At the rev-vdW-DF2 level, ZrSeTe (space group C2/m) shows a near-Fermi-level density of states (DOS, window half-width ≈ 0.2 eV) of 0.183 states/eV per atom and an energy difference ΔE with respect to the P1 phase of -3.75 meV atom⁻¹. According to SevenNet-0 (machine-learned potential), Ag2CaSrAsP (space group P-3m1) (+1.5% biaxial strain in the (0001) plane) has an E_strained − E_unstrained of 4.292 meV atom⁻¹ and a mean in-plane stress (negative in compression) of 1.867 GPa. According to PBEsol, the Sr-Zn-Al compound Sr2Zn3Al5 (space group P-4m2) (+3% biaxial strain in the (110) plane, other dimensions held) has a theoretical band gap of 0.0 eV. At the rev-vdW-DF2 level, HP1-silicon disulfide shows an electron effective mass m* of 0.56 m₀. At the PBEsol level, the Co-Pd-Pt compound CoPd7Pt (space group Imm2) (spins alternating (001) planes) shows an atomic volume of 14 Å³ per atom. At the HSE06 level, rock-salt YSe (space group Fm-3m) (+1.6% uniaxial strain along [001], other dimensions held) shows a theoretical band gap of 0.0 eV. When unstrained YSe (Fm-3m) is measured, the band gap is 0 eV (a metal, no gap). At the LAK level, the lead manganese tungsten oxide PbMnWO6 (space group P312) (remark: doubtful: it includes the strain energy of another functional's geometry) shows a ΔHf of -2.1 eV atom⁻¹. At the HSE06 level, cubic titanium(IV) sulfide (space group Fd-3m) (-2.4% uniaxial strain along [001]) shows a theoretical lowest direct band-gap energy E_dir of 0.179 eV. According to optB86b-vdW, MnGaB (space group Cmmm) has a near-Fermi-level density of states (DOS, window half-width ≈ 0.2 eV) of 0.466 states/eV per atom. According to WC, ZnMgSeTe (space group R3m) (remark: without LO-TO splitting) has an ω_max(Γ) of 306 cm⁻¹. According to PBE0-1/3, Li12As2BiP (space group Imm2) (-2.4% uniaxial strain along [010]) has a theoretical lowest direct band-gap energy E_dir of 3.025 eV. According to PBEsol, CoZr4N5 (space group I4/m) (spins alternating (101) planes) has a net magnetization of 0.0 Bohr magnetons per atom. At the MACE-MPA-0 (machine-learned potential) level, the Ti-Ru-Cu compound TiRuCu (space group I4mm) shows a Voigt–Reuss–Hill shear modulus of 64.71 GPa, an E_Hill of 168.8 GPa, a C11 of 205.6 GPa, a C12 of 128.4 GPa, a C13 of 96.90 GPa and a C33 of 236.1 GPa. At the optB88-vdW level, Sc4SiPS2 (space group Cccm) shows a near-Fermi-level density of states (DOS, window half-width ≈ 0.4 eV) of 0.267 states/eV per atom. According to HSE06+D3(BJ), 6R-tantalum diselenide (-0.5% uniaxial strain along [11-20]) has a theoretical band gap of 0.0 eV. Experiment gives unstrained TaSe2 (2H, P63/mmc) a band gap of 0 eV (a metal, no gap). According to LDA, lithium stannate (Li2SnO3) (space group Cmc2_1) (remark: doubtful: it includes the strain energy of another functional's geometry) has a ΔHf of -2.0 eV atom⁻¹.